Calculated properties

compound, space group, case, method, remark, substitutional energy [eV]
gamma-InSe, -, "substitutional Ni on the In site (site 2 of 2), 1 out of 14", rVV10, -, 1.71
MgHgTe2, Pmn21, "Cd substituting for Hg, 1 in 8", DFT (r2SCAN), -, -0.76
Cu2ZnSiSe4, No. 31, "substitutional B on the Si site, 1 out of 4", DFT-LDA, doubtful: it includes the strain energy of another functional's geometry, 0.98
Ga6P5As, P31m, "C substituting for P (site 1 of 2), 1 in 15", DFT-LDA, doubtful: it includes the strain energy of another functional's geometry, 2.74
CaZnAl, No. 12, "substitutional Mg on the Zn site, 1 out of 12", DFT (r2SCAN), -, 0.42
A15 V3Ir, Pm-3n, "Ni substituting for Ir, 1 in 8", r2SCAN+rVV10, -, 1.69
V3Fe, Pm-3n, "Cr substituting for Fe, 1 in 8", DFT (r2SCAN), -, 0.59
Mo12PtGe3, No. 47, "substitutional Ga on the Ge site (site 2 of 2), 1 out of 6", PET-MAD-S 1.6 (machine-learned potential), -, -0.10
Li2BaSiSSe3, Cm, "Cl substituting for Se (site 1 of 2), 1 in 12", hybrid DFT (HSE06), -, 0.74
Ru2GeSi, No. 225, "substitutional Fe on the Ru site, 1 out of 16", DFT (r2SCAN), -, 1.20
Pb7S2Te5, No. 2, "substitutional Al on the Pb site (next to 6 Te), 1 out of 14", DFT (PBEsol), -, 0.54
Sc3Ge2, R-3, "Ta substituting for Sc (13-fold site), 1 in 18", r2SCAN+SOC, doubtful: it includes the strain energy of another functional's geometry, 1.40
Co2AlSi2, No. 164, "substitutional Zr on the Al site, 1 out of 9", PET-OMat-S (machine-learned potential), -, 0.82
Zr2Pt2GaAl, No. 187, "substitutional Hg on the Ga site, 1 out of 6", r2SCAN+rVV10+SOC, doubtful: it includes the strain energy of another functional's geometry, 1.01
AgCu4Al3, No. 51, "substitutional Pb on the Ag site, 1 out of 4", BEEF-vdW, doubtful: it includes the strain energy of another functional's geometry, 1.67
Cs4Fe2O5, No. 15, "substitutional Ge on the Fe site, 1 out of 8", hybrid DFT (HSE06), not the ground state; doubtful: it includes the strain energy of another functional's geometry, -0.23
BeAg2GeS4, No. 82, "substitutional Bi on the Ge site, 1 out of 4", hybrid DFT (HSE06), -, 1.86
Pt5Ni7, No. 12, "substitutional Pd on the Ni site (site 2 of 3), 1 out of 21", DFT (PBEsol), -, 0.07
Ca5SbP2, No. 69, "substitutional C on the P site, 1 out of 8", DFT (r2SCAN), -, 4.23
2H-TaS2, No. 194, "substitutional La on the Ta site, 1 out of 8", HSE06+D3(BJ), doubtful: it includes the strain energy of another functional's geometry, 0.97
L12 TiPd3, -, "substitutional W on the Ti site, 1 out of 8", DFT (r2SCAN), -, 3.58
Ba2SrNBi, No. 10, "substitutional Sn on the Bi site, 1 out of 6", PET-OMat-S (machine-learned potential), -, 0.91
Sr2Bi2O5, No. 11, "substitutional Ge on the Bi site (site 2 of 2), 1 out of 8", optB88-vdW, doubtful: it includes the strain energy of another functional's geometry, -0.60
CoNi7Ge4, Pm, "Ag substituting for Ni (site 2 of 7), 1 in 14", BEEF-vdW, doubtful: it includes the strain energy of another functional's geometry, 1.72